First-principles data

1. bare Ge(001)-2×1 surface, reaction BH3(g) → BH2* + H* (dissociative adsorption; BH2 goes to the Sn atom and H to the Ge atom) at the two atoms of one dimer (bare Ge and bare Sn), surface supercell of 2.56 nm²: r2SCAN+rVV10 B-Sn distance at the transition state (a bond that the reaction forms) 2.26 Å, H-Ge distance at the transition state (a bond that the reaction forms) 1.57 Å, B-H distance at the transition state (a bond that the reaction breaks) 1.95 Å, lower bound on the transition state's imaginary frequency 456 cm-1